First-principles data

## YScGeSiO7 [P1]
HSE06 results
remark: doubtful: it includes the strain energy of another functional's geometry
energy of mixing from Y2GeSiO7 and Sc2GeSiO7 in the Cm structure: -1.856 meV/atom

## SrCaOsH6 [F-43m]
r2SCAN+SOC results
energy of mixing from Sr2OsH6 and Ca2OsH6 in the Fm-3m structure: 11.77 meV/atom

## Al (aluminum), (0001) film, roughly 7 Å in thickness, outermost Al sites occupied by In
PBE results
remark: doubtful
density of states within about 0.2 eV of the Fermi level: 0.418 states/eV per atom

## rhombohedral Al$_{4}$Ag$_{3}$ [R3m, no. 160], (11-20) face, 7.3 Å thin film
PBE results
work function: 3.96 eV

## CuAl3 [P-3m1], Ge substituting for Al (next to 9 Al and 3 Cu), 1 in 27
LDA results
remark: doubtful: it includes the strain energy of another functional's geometry
substitution energy: 0.52 eV

## orthorhombic Pt$_{2}$Mo [Immm, no. 71], (001) face, 4.1 Å thin film
PET-OMat-S (machine-learned potential) results
surface energy: 2.25 J/m²

## monoclinic Al$_{3}$Ga$_{2}$InP$_{3}$As$_{3}$ [Cm, no. 8]
GFN1-xTB (tight binding) results
shear modulus (Hill average): 28.62 GPa
Young's modulus (Hill average): 74.47 GPa
highest zone-centre vibration of the computed cell: 390.6 cm⁻¹
energy of mixing from GaAlPAs and InAlPAs in the R3m structure: -41.91 meV/atom
Poisson's ratio (Hill average): 0.301
Vickers hardness (empirical estimate): 4.322 GPa

## MnP-type nickel monosilicide, (100) face, 7.7 Å thin film
PBEsol results
remark: doubtful: it includes the strain energy of another functional's geometry
surface energy: 2.59 J/m²

## tetragonal ZrHfS$_{4}$ [I-4m2, no. 119]
HSE06@PBE results
calculated smallest direct gap: 1.914 eV

## hexagonal ScLa$_{3}$Ge$_{3}$ [P-6m2, no. 187], Mg at the Sc position ($\mathrm{Mg_{Sc}}$), site fraction 1/4
r²SCAN results
density of states within about 0.4 eV of the Fermi level: 0.421 states/eV per atom

## rhombohedral ZnGePAs [R3m, no. 160], (11-20) face, 4.0 Å thin film
WC results
electron affinity: 4.32 eV

## CaCuO2 [P4/mmm], Na substituting for Ca, 1 in 8
PBEsol results
lattice constant a: 3.806 Å
lattice constant c: 3.169 Å
mean distance from the doped site to its 8 nearest neighbours: 2.551 Å
change in volume per atom: -0.487 %

## 2H-zinc(II) selenide, (10-10) face, 7.0 Å thin film
r²SCAN results
ionization potential: 5.95 eV
measured: ZnSe (F-43m): ionisation energy 6.82 eV (vacuum-cleaved surface)

## GaSe (gallium(II) selenide), sheet
PBEsol results
lattice constant a: 3.755 Å
mean distance to the nearest neighbour: 2.456 Å
height between the outermost atoms: 4.808 Å
mean distance from Ga to its 4 nearest neighbours: 2.463 Å

## trigonal AlGaP$_{2}$ [P3m1, no. 156]
PET-OMat-S (machine-learned potential) results
energy of formation: -0.52 eV per atom

## fluorite CdF2 [Fm-3m], (111) surface, 9.5 Å film
PBE results
electron affinity: 5.16 eV
measured: CdF2 (fluorite, Fm-3m): electron affinity 4 eV (single crystal, photoemission yield)

## Ge3Si3N8 [Pm]
PBEsol results
calculated widest gap near the Fermi level: 3.094 eV
calculated gap between filled and empty levels: 3.094 eV

## cubic strontium fluoride [Fm-3m, no. 225], (111) face, 13.3 Å thin film
PBE+D4 results
electron affinity: 1.24 eV

## hcp elemental silver [P6$_{3}$/mmc, no. 194], (0001) face, 4.7 Å thin film
EAM (force field) results
surface energy: 0.85 J/m²
measured: Ag (Fm-3m): mean surface energy 1.1 J/m²

## trigonal InBPSb [P3m1, no. 156], (11-20) face, 7.8 Å thin film
r²SCAN results
electron affinity: 3.90 eV

## W6Cr7 [R-3m]
r²SCAN results
remark: doubtful: it includes the strain energy of another functional's geometry
energy of formation: 0.23 eV per atom

## AuCu3-type In$_{3}$Y [Pm-3m, no. 221], neutral Y vacancy ($\mathrm{V_{Y}}$), 32-atom cell, In-rich growth conditions
PBEsol results
remark: doubtful: it includes the strain energy of another functional's geometry
defect formation energy: 0.76 eV

## orthorhombic GaIn$_{3}$Te$_{3}$Se [Immm, no. 71]
r²SCAN results
lattice constant a: 6.072 Å
lattice constant b: 6.127 Å
lattice constant c: 12.02 Å
density: 6.506 g/cm³
mean distance to the nearest neighbour: 2.947 Å
mean distance from In to its 6 nearest neighbours: 3.040 Å

## CsCl-type cobalt monosilicide, Ru at the Co position ($\mathrm{Ru_{Co}}$), site fraction 1/16
r²SCAN results
remark: doubtful: the average over energy may be far from the value at the Fermi level itself, and can even change the other way
density of states within about 0.4 eV of the Fermi level: 0.268 states/eV per atom
spin polarisation near the Fermi level: -8.13 %